{"compound": "hexagonal MgS (magnesium monosulfide)", "space_group": "P63mc, #186", "system": "initialized in the P63mc phase", "method": "r²SCAN+D4", "energy relative to the P3m1 structure [meV/atom]": -1.94}